First-principles data

Task: estimate the r²SCAN result for spinel magnesium thioindate.
Answer: average QTAIM charge of Mg 1.68 e, average QTAIM charge of In 1.48 e and average QTAIM charge of S -1.16 e

Task: estimate the r2SCAN+rVV10 result for tetragonal La-Co-Ga-Bi compound La2CoGaBi (space group P4/mmm).
Answer: bismuth electric field gradient (Vzz) -12.8 ×10²¹ V/m², asymmetry parameter η of the Bi EFG tensor 0.00, Bi NQCC (absolute value) 131 MHz and highest nuclear quadrupole resonance frequency of bismuth 21.8 MHz

Task: estimate the HSE06 result for monoclinic Rb2Zn2Te2S (space group C2/m).
Answer: theoretical minimum direct band gap 2.68 eV, theoretical band gap with SOC 2.25 eV and theoretical smallest direct gap including spin–orbit coupling (SOC) 2.57 eV

Task: estimate the r²SCAN result for hexagonal Zr-Ga-Bi compound Zr10Ga3Bi3 (space group P-62m).
Answer: rigidity modulus 53.7 GPa, Young modulus 139 GPa, Poisson ratio (ν) 0.29, crystal density 8.24 g/cm³, modulus of hydrostatic compression 110 GPa and universal anisotropy 0.28

Q: What does HSE06 give for six-layer hexagonal barium ruthenium trioxide?
A: The theoretical band gap in one spin channel is 2.30 eV.

Task: estimate the r²SCAN result for monoclinic CaBiO3 (calcium bismuth oxide) (space group P21/c).
Answer: average QTAIM charge of Ca 1.61 e, average QTAIM charge of Bi 2.25 e and average QTAIM charge of O -1.29 e

Task: estimate the r²SCAN result for orthorhombic YFe4Si2 (yttrium iron silicide) (space group Pnnm).
Answer: yttrium electric field gradient (Vzz) -3.59 ×10²¹ V/m², asymmetry parameter η of the Y EFG tensor 0.41, silicon electric field gradient (Vzz) 0.87 ×10²¹ V/m² and asymmetry parameter η of the Si EFG tensor 0.69

Q: What does HSE06 give for rhombohedral Mn4FeCo10Ge5 (manganese iron cobalt germanide) (space group R-3m)?
A: The theoretical bandgap is 0.00 eV.